{"formula": "trigonal Cs3GdI6", "sg": "No. 163", "xc": "DFT (PBE)", "calculated density [g/cm³]": 3.47, "E_hull (compound itself excluded from the hull) [meV atom⁻¹]": 14, "cohesive energy per atom [eV atom⁻¹]": 2.92}
{"formula": "monoclinic ZnSeO4·H2O", "sg": "No. 15", "xc": "r2SCAN+rVV10", "calculated density [g/cm³]": 3.99, "E_hull (compound itself excluded from the hull) [meV atom⁻¹]": -16, "cohesive energy per atom [eV atom⁻¹]": 3.69}
{"formula": "β-GaO(OH)", "sg": "Pmn21", "xc": "DFT (r2SCAN)", "calculated density [g/cm³]": 5.41, "E_hull (compound itself excluded from the hull) [meV atom⁻¹]": 14, "cohesive energy per atom [eV atom⁻¹]": 4.42, "expt.": "GaO(OH) (phase not stated): density 5.23 g/cm³ (orthorhombic)"}
{"formula": "rhombohedral Hf4N3", "sg": "No. 166", "xc": "DFT (r2SCAN)", "calculated density [g/cm³]": 13.55, "cohesive energy per atom [eV atom⁻¹]": 7.38, "DOS at the Fermi level [per eV per atom]": 0.29}
{"formula": "LuPt", "sg": "Pm-3m", "xc": "DFT (r2SCAN)", "calculated density [g/cm³]": 15.57, "E_hull (compound itself excluded from the hull) [meV atom⁻¹]": 46, "cohesive energy per atom [eV atom⁻¹]": 6.34, "DOS at the Fermi level [per eV per atom]": 0.48}
{"formula": "CaSc2I6", "sg": "P312", "xc": "r2SCAN+rVV10", "calculated density [g/cm³]": 4.49, "cohesive energy per atom [eV atom⁻¹]": 3.58}
{"formula": "CrNbF6", "sg": "I4/mmm", "xc": "DFT (r2SCAN)", "calculated density [g/cm³]": 3.14, "E_hull (compound itself excluded from the hull) [meV atom⁻¹]": 69, "cohesive energy per atom [eV atom⁻¹]": 4.94}
{"formula": "rhombohedral TlScSe2", "sg": "No. 166", "xc": "r2SCAN+rVV10", "calculated density [g/cm³]": 6.59, "E_hull (compound itself excluded from the hull) [meV atom⁻¹]": -45, "cohesive energy per atom [eV atom⁻¹]": 4.45}